Compound	Space group	Case	Theory	Remark	Result
BN	P63/mmc	layered hexagonal structure, in shear on (0001) along [2-1-10], other stresses relaxed	optB88-vdW	the same calculation in r2SCAN+rVV10 missed its lab check	ideal shear strength (first peak of the true stress) 0.36 GPa
ZrSi₂	Cmcm	C49 (axes c < a < b), (010)-plane shear along [001], relaxed shear with all other stresses zero	DFT-PBEsol	the same calculation in r2SCAN missed its lab check	ideal shear strength (first peak of the true stress) 15.4 GPa
InSb	F4̄3m	(111)[11̄0] shear loading, all other σij = 0	HSE06 on r2SCAN geometries	the same calculation in r2SCAN missed its lab check	ideal shear strength (estimated at r2SCAN's peak strain) 3.66 GPa
MoSi₂	P6₂22	C40-type, sheared along [011̄0] on the (0001) plane, remaining stresses relaxed to zero	DFT-PBEsol	the same calculation in r2SCAN missed its lab check; treated as a metal, though r2SCAN gives it a small gap	ideal shear strength (first peak of the true stress) 25.1 GPa
RuSi	Pm3̄m	(110)[001] shear with a fixed superimposed hydrostatic pressure of 4 GPa, other stresses relaxed to their hydrostatic values, stress and strain in excess of the hydrostatic preload	RPBE	not checked against measurements; in r2SCAN an instability sets in before the peak	ideal shear strength (first peak of the true stress) 15.9 GPa; engineering shear strain at the peak stress 31.5 %
GaSb	F4̄3m	(111)[112̄] shear test under a steady hydrostatic tensile preload of 2 GPa, otherwise free to deform, stress and strain zeroed after preloading	DFT-PBEsol	not checked against measurements	ideal shear strength (first peak of the true stress) 3.41 GPa; engineering shear strain at the peak stress 28 %
ZrS₂	P3̄m1	1T polytype, shearing of (0001) planes in the [1̄100] direction, other stresses allowed to relax	r2SCAN+rVV10	this method missed its lab check; the indices depend on the axes' setting, which may be turned 180° about c from the usual one	ideal shear strength (first peak of the true stress) 0.89 GPa; ratio of the ideal strength to the shear modulus 0.089
TiAl3	I4/mmm	D022 structure, in shear on (001) along [010], other stresses relaxed	DFT-r2SCAN	this method missed its lab check	ideal shear strength (first peak of the true stress) 17.0 GPa; ratio of the ideal strength to the shear modulus 0.161